Calculated properties

r2SCAN+rVV10 with HSE06 band edges predicts that Sr-terminated strontium stannate (010) (orthorhombic perovskite type) with a silver(111) overlayer has an n-type Schottky barrier of 1.03 eV. DFT (r2SCAN) gives RhIn on CdSe(0001) a γ_int of 0.57 J m⁻². r2SCAN+rVV10 predicts that Pmmn Cu3Sn(001) on C2/m Al2O3(100) has a d_min (film–substrate) of 2.76 Å and a potential step due to the interface dipole of 0.49 eV. r2SCAN with HSE06 band edges gives crystalline V3WN4 on amorphous HfO2 with 7 O/nm² between them (remark: a learned potential made the glass; doubtful) a p-type Schottky barrier of 2.49 eV. DFT (r2SCAN) predicts that the Co(Zn) alloy at 550 K has a grain boundary segregation free energy of -0.224 eV, a segregation energy at the most favourable site of -0.401 eV and a solute relaxation volume of 1.928 Å³. r2SCAN+rVV10 with HSE06 band edges predicts that cubic YMg(110)/rhombohedral gallium oxide (011̄2) (remark: this method failed a lab check: a barrier's change between two metals on one substrate) has an n-type Schottky barrier of 0.26 eV and a p-type Schottky barrier of 4.37 eV. r2SCAN+rVV10 with dielectric-dependent hybrid r2SCAN band edges predicts that chalcopyrite magnesium germanium arsenide (110) on a tetragonal silver indium sulfide (110) substrate, fit 3 (remark: this method missed its lab check) has a valence-band edge of MgGeAs₂ above that of AgInS₂ of 0.79 eV and a conduction-band edge of MgGeAs₂ above that of AgInS₂ of 0.71 eV. DFT (r2SCAN) gives nickel monosilicide in contact with a-Al₂O₃ (remark: a learned potential made the glass) a Φm of the separated electrode of 4.702 eV and an unrelaxed Wad of 0.907 J m⁻². r2SCAN with HSE06 band edges predicts that crystalline NbV in contact with a-Al₂O₃, with 4.5 interfacial O atoms per nm² (remark: a learned potential made the glass; doubtful) has a p-type Schottky barrier of 4.002 eV. dielectric-dependent PBE0 gives an a-GaNbO₄ gate dielectric on 4H-SiC (remark: a learned potential made the glass) a calculated gate dielectric bandgap of 5.632 eV. DFT (r2SCAN) predicts that largely disordered LaNb in contact with a-ZrO₂, with 4.5 interfacial O atoms per nm² (remark: a learned potential made the glass) has a Φm of the separated electrode of 2.861 eV. r2SCAN+rVV10 with HSE06 band edges predicts that β-Mo₂N(100)/orthorhombic gold(III) oxide (110) (remark: this method failed a lab check: a barrier's change between two metals on one substrate) has an n-type Schottky barrier of 1.32 eV and a p-type Schottky barrier of 1.18 eV. r2SCAN with HSE06 band edges predicts that an iridium oxide/silicon(110) Schottky contact (remark: this method failed its lab check) has an n-type Schottky barrier of 0.36 eV and a p-type Schottky barrier of 0.76 eV. r2SCAN+rVV10 gives hexagonal tungsten disulfide (0001)/trigonal SrMg₂N₂(0001) a W_sep of 0.52 J m⁻², a d_min (film–substrate) of 2.84 Å and a potential step due to the interface dipole of 0.86 eV. r2SCAN+rVV10 with HSE06 band edges gives trigonal silicon nitride (101̄0) on an orthorhombic RuGa₂(111) substrate a valence-band edge of Si₃N₄ above that of RuGa₂ of -2.58 eV and a conduction-band edge of Si₃N₄ above that of RuGa₂ of 2.97 eV. DFT (r2SCAN) gives an Er₃Si₅/β-Ga₂O₃(100) Schottky contact a γ_int of -4.59 J m⁻². r2SCAN+rVV10 predicts that I41/a BaMoO4(101) on Cmc21 Si2N2O(110) has a W_sep of 1.28 J m⁻², a d_min (film–substrate) of 1.66 Å and a potential step due to the interface dipole of -2.39 eV. r2SCAN+rVV10 with HSE06 band edges predicts that Fm-3m Rb2S(110) on F-43m ZnSe(110) has a valence-band edge of Rb₂S above that of ZnSe of -0.49 eV and a conduction-band edge of Rb₂S above that of ZnSe of 0.13 eV. r2SCAN+rVV10 gives tetragonal copper indium diselenide (101) on a tetragonal cadmium silicon arsenide (101) substrate (remark: this method missed its lab check) a valence-band edge of CuInSe₂ above that of CdSiAs₂ of -0.06 eV and a conduction-band edge of CuInSe₂ above that of CdSiAs₂ of -1.15 eV. DFT (r2SCAN) gives an a-Hf₀.₈Ge₀.₂O₂ gate dielectric on Si₃Ge (remark: a learned potential made the glass; this method failed its lab check) a gate dielectric density of 7.899 g cm⁻³ and a high-frequency dielectric constant of the insulator of 3.864. r2SCAN+rVV10 gives strontium oxide (001) (rock salt type) with a gold(111) overlayer a metal–substrate distance of 2.88 Å. HSE06+SOC gives In₀.₅₆₂₅Ga₀.₄₃₇₅As₀.₈₇₅P₀.₁₂₅/In₀.₆₈₇₅Al₀.₃₁₂₅As₀.₆₂₅P₀.₃₇₅, strained to InP (001) a conduction-band edge of In₀.₆₈₇₅Al₀.₃₁₂₅As₀.₆₂₅P₀.₃₇₅ above that of In₀.₅₆₂₅Ga₀.₄₃₇₅As₀.₈₇₅P₀.₁₂₅ of 0.396 eV, a valence-band edge of In₀.₅₆₂₅Ga₀.₄₃₇₅As₀.₈₇₅P₀.₁₂₅ above that of In₀.₆₈₇₅Al₀.₃₁₂₅As₀.₆₂₅P₀.₃₇₅ of 0.254 eV, a calculated bandgap of In₀.₅₆₂₅Ga₀.₄₃₇₅As₀.₈₇₅P₀.₁₂₅ of 0.707 eV and a calculated bandgap of In₀.₆₈₇₅Al₀.₃₁₂₅As₀.₆₂₅P₀.₃₇₅ of 1.358 eV. r2SCAN+rVV10 with HSE06 band edges predicts that P63/mmc MoTe2(0001) on R-3c AlF3(0001) has a valence-band edge of MoTe₂ above that of AlF₃ of 9.12 eV and a conduction-band edge of MoTe₂ above that of AlF₃ of -0.42 eV. r2SCAN with HSE06 band edges gives a titanium hydride/4H-SiC(0001) Schottky contact (remark: this method failed its lab check) an n-type Schottky barrier of 0.60 eV and a p-type Schottky barrier of 2.53 eV.